compound & symmetry & system & functional & result \\
\hline
TiPdSi2 & P21/m & - & PBE & lattice constant a 4.910 Å; lattice constant b 3.539 Å; lattice constant c 6.998 Å; density 5.760 g/cm³; mean distance to the nearest neighbour 2.438 Å; β of the conventional cell 93.70 ° \\
Hf2CN & P4/mmm & (110)-oriented surface, slab thickness = 6.8 Å & PET-OMAD-S (machine-learned potential) & surface energy 1.72 J/m² \\